Task: estimate the r²SCAN-L result for Co4IrNiAl2 (space group Cmmm).
Answer: magnetic moment 0.60 μB/atom

Task: estimate the r²SCAN result for the rubidium calcium manganese telluride Rb₂CaMn₂Te₄ (space group C2/m) (lattice fixed to that of Cs₂CaMn₂Te₄).
Answer: magnetic moment 0.00 μB/atom

Q: What does PBEsol give for the plutonium rhodium silicide PuRh₂Si₂ (space group I4/mmm) (+1% (100) biaxial strain) (remark: not the ground state)?
A: The magnetic moment is 1.06 μB/atom.

Task: estimate the BEEF-vdW result for the Co-Au-Mg compound CoAu₄Mg₃ (space group I4/mmm).
Answer: magnetic moment 0.21 μB/atom

Task: estimate the MVS result for PtCoGeSi (space group P4mm) (lattice fixed to that of PtTiGeSi).
Answer: magnetic moment 0.18 μB/atom

Q: What does r²SCAN give for the Fe-Co-Pd compound FeCo₅Pd (space group R3m) (-2.4% strain along the [112̄0] axis, no transverse cell relaxation)?
A: The magnetic moment is 1.72 μB/atom.

Q: What does PBEsol+SOC give for the Fe-Pd-Ag compound FePd₂Ag (space group P4/mmm)?
A: The magnetic moment is 0.88 μB/atom.

Q: What does HSE12 give for Pt7Ni5 (space group Pmm2) (-1% biaxial strain in the (010) plane)?
A: The magnetic moment is 0.63 μB/atom.

Task: estimate the MS-PBEl result for the lanthanum europium aluminum germanide LaEu₂Al₆Ge₆ (space group P3̄1m).
Answer: magnetic moment 0.94 μB/atom

Q: What does r²SCAN give for the Ru-Pt-Ag-Cu compound RuPt₂AgCu₄ (space group R3̄m) (+1.5% (112̄0) biaxial strain)?
A: The magnetic moment is 0.29 μB/atom.

Q: What does mBEEF give for the Ti-Ta-Fe compound TiTa₄Fe₅ (space group P4/mmm) (ε_biax = +2.4% in the (001) plane, all other strains zero) (remark: doubtful)?
A: The magnetic moment is 0.44 μB/atom.

Q: What does HSE06 give for W2TiVO8 (space group Cmmm) (remark: not the ground state)?
A: The magnetic moment is 0.25 μB/atom.

Task: estimate the PBEsol result for the yttrium manganese lead silicide YMn₂PbSi (space group I4mm) (lattice fixed to that of YMn₂GeSi).
Answer: magnetic moment 0.67 μB/atom

Q: What does AM05 give for the Mn-Fe-Pt-Ni compound MnFe₂Pt₂Ni (space group P4/mmm) (remark: not the ground state)?
A: The magnetic moment is 1.75 μB/atom.

Q: What does WC give for the V-Cu compound VCu₈ (space group I4/mmm) (remark: not the ground state)?
A: The magnetic moment is 0.27 μB/atom.

Task: estimate the PBEsol result for pyrochlore Y₂Ru₂O₇.
Answer: magnetic moment 0.07 μB/atom